Crystal  Symmetry  Case  Theory  Remark  Result  expt.
SrNb₂O₆  P3̄1m  -  r2SCAN meta-GGA  -  rigidity modulus 43.4 GPa; E 114 GPa; Poisson's ratio 0.31; crystallographic density D_x 4.73 g/cc; modulus of hydrostatic compression 87.4 GPa; elastic anisotropy index Aᵁ 1.7  SrNb2O6 (monoclinic, P21/c): density = 5.11 g/cm³ (298 K)
Ti6Ir5Ge  C2/m  -  r2SCAN meta-GGA  -  magnetic moment 0.00 μB/atom  -
NbPd₂Pt₅  I4/mmm  -  r2SCAN meta-GGA  metallic, and in good metals electrons carry most of the heat  K/G 3.15; longitudinal sound velocity 4.42 km s⁻¹; transverse elastic wave velocity v_t 2.09 km s⁻¹; Debye-averaged speed of sound 2.35 km s⁻¹; Debye temperature θ_D 281 K; minimum lattice thermal conductivity 0.77 W m-1 K-1  -
Na2SrPbBr6  R3  -  r2SCAN + spin-orbit coupling  -  magnitude of the valence-band spin splitting 71 meV; conduction-electron spin splitting 85 meV; spin-splitting coefficient α_CB 0.32 eV Å  -
SiSe  C2  -  r2SCAN+rVV10  -  interband imaginary permittivity ε″ at 3 eV 1.3; interband imaginary permittivity ε″ at 5 eV 11  -
Y₃MgRh₄  R3̄m  -  r2SCAN meta-GGA  -  formation energy from the elements -0.80 eV per atom  -
NaAcPdO3  Immm  -  r2SCAN meta-GGA  -  2p-projected electron count per O site in the occupied bands 4.8; occupied O 2p band center relative to the valence band maximum -2.88 eV  -
Nb8Ir  Fmmm  -  r2SCAN meta-GGA  -  unscreened Drude plasma frequency ħω_p 5.66 eV; ħω of the lowest plasmon 11.66 eV; plasmonic FOM (−Re ε/Im ε) at 633 nm 0.25; solar-weighted absorptance of an optically thick sample 31 %; T_lum (film thickness 10 nm) 14 %; bandwidth of hyperbolic dispersion 0.00 eV  -
C32H32ClN4O4Ru2  I-4  99Ru Mössbauer spectrum  r2SCAN+rVV10  -  isomeric shift of ruthenium referred to Ru metal -0.25 mm/s; signed quadrupole coupling constant (QCC) of Ru -1.11 mm/s; Ru-site V_zz -14.3 ×10²¹ V/m²; EFG asymmetry (Ru) 0.21  -
Fr₂TlEuF₆  Fm3̄m  -  r2SCAN meta-GGA  -  Fr-site V_zz 0.79 ×10²¹ V/m²; EFG asymmetry (Fr) 0.01; Tl-site V_zz -1.63 ×10²¹ V/m²; EFG asymmetry (Tl) 0.01; F-site V_zz 1.27 ×10²¹ V/m²; EFG asymmetry (F) 0.14  -
ScCm(BO₃)₂  R3̄  -  r2SCAN meta-GGA  -  effective density of states in the valence band at 300 K 9.8e+19 cm⁻³; E(VB) − E(VB−1) in the spin channel of the valence-band maximum 0.30 eV; E_VBM − E_VBM(opposite spin) 0.91 eV  -
C₄H₄ClN₃  P2₁/c  -  r2SCAN+rVV10  -  formation energy from the elements -0.11 eV per atom  -
K₂TlMnBr₆  P1̄  -  r2SCAN+U+rVV10  -  Mn–Br nearest-neighbor distance 2.55 angstrom; Tl–Br nearest-neighbor distance 2.75 angstrom; K–Br nearest-neighbor distance 3.14 angstrom  -
SrEu2AsCl3  P4/mmm  -  r2SCAN+rVV10  -  formation energy from the elements -2.34 eV per atom  -
Ca2MgGa4Al3  P-4m2  -  r2SCAN meta-GGA  -  Drude plasma frequency 4.29 eV; rms Fermi velocity ⟨v_F²⟩^(1/2) 8.32 ×10⁵ m/s; ρ·λ 23.9 ×10⁻¹⁶ Ω m²; lowest free-carrier plasma energy 2.11 eV; maximum plasma frequency 5.04 eV; resistivity scaling figure of merit ρλ for the best axis 17.8 ×10⁻¹⁶ Ω m²  -
YPd₈In₂  C2/m  -  r2SCAN meta-GGA  -  average Bader charge of Y 1.75 e; average Bader charge of Pd -0.40 e; average Bader charge of In 0.74 e  -